Computed values

beta-Ga2Se3, +1.6% (001) biaxial strain, out-of-plane dimension fixed / HSE06 hybrid DFT / calculated Eg 2.05 eV; vs experiment: unstrained Ga2Se3 (β, Cc): band gap = 2.04 eV (77 K, indirect, electroabsorption)
TlNiF6 (R-3) / r2SCAN meta-GGA / lowest zone-centre optic mode frequency (negative when imaginary) -702.4 cm^-1